Simulation summary

With hybrid DFT (HSE06), we obtain for Zr3Ga3Al2 (space group Pmmm, no. 47) a density of states within about 0.2 eV of the Fermi level of 0.381 states/eV per atom.